Computed values

r²SCAN+rVV10 predicts that brookite-type TiO2 with 2 Bi on the Ti sublattice and 1 vacancy on the O sublattice per 16 formula units (most stable configuration found, fully relaxed cell, P1 symmetry) (remark: not checked against measurements; the brookite cell's phonons weren't tested) has a mean titanium–ligand distance of 1.941 Å, an effective number of nearest neighbors around Ti of 5.6, a mean bismuth–ligand distance of 2.206 Å and an effective number of nearest neighbors around Bi of 4.8.
PBEsol predicts that S in an interstitial position in Si2Ti (No. 70) (a shortest, b intermediate, c longest) (remark: not checked against measurements; a host atom left its site as it relaxed) has an E_f − E_f,min for S sites, Ti-rich limit bounded by zero native defect formation energy of 3.87 eV, an E_f − E_f,min for S sites, Si-rich limit bounded by zero native defect formation energy of 2.11 eV and a ΔE_f relative to the most stable S site (midpoint chemical potentials) of 2.99 eV.
transition-state theory on r²SCAN+rVV10 gives WCl5 adsorbed on a full inhibitor layer of (dimethylamino)trimethylsilane (bound by SiMe3(NMe2) → SiC5H14N* + ½ H2; 2.0 per nm²) on clean (110) surface of tungsten (surface cell area 1.48 nm²) (remark: not checked against measurements; the inhibitors move aside, over an unknown barrier; with estimated vibrations) an Arrhenius desorption activation energy of the intact molecule at 400 °C of 4.95 eV, a log10 of the prefactor of molecular desorption in s⁻¹ at 400 °C of 17.6, a log10 k_des (k_des in s⁻¹) for desorption of the intact molecule at 250 °C of -30.2, a log10 k_des (k_des in s⁻¹) for desorption of the intact molecule at 400 °C of -19.5 and a log10 k_des (k_des in s⁻¹) for desorption of the intact molecule at 550 °C of -12.8.
r²SCAN with half a core hole predicts that an O atom (neighbours Ga at 1.90 Å (which has 5 O), Zn at 1.91 Å (5 O), In at 2.08 Å (5 O); 2.57 Å from the defect) at an O vacancy (charge +2; the missing O was bonded to 3 In and 1 Zn; nearest metals In at 2.4 Å, In at 2.5 Å, In at 2.6 Å, Zn at 2.8 Å and In at 3.5 Å) in amorphous phase of In-Ga-Zn-O with 3:1:2 cation stoichiometry (remark: such values missed their lab check; a learned potential made the glass) has a chemical shift of the O K absorption edge onset vs. the same atom with the defect absent of -0.64 eV and a ΔE_centroid (O K-edge XAS, relative to the same atom without the defect) of -0.30 eV.